First-principles data

| compound | system | theory | d_Sb-Ga (new bond, final state) [Å] | d_C-As (new bond, final state) [Å] |
|---|---|---|---|---|
| clean GaAs(001) with α-type c(4×4) reconstruction | reaction Sb(CH3)3(g) → Sb(CH3)2* + CH3* (dissociative adsorption; Sb(CH3)2 goes to the Ga atom and CH3 to the As atom) at the two atoms of one dimer (bare Ga and bare As), the block's central dimer, A_cell = 1.28 nm² | r2SCAN+rVV10 | 2.62 | 1.96 |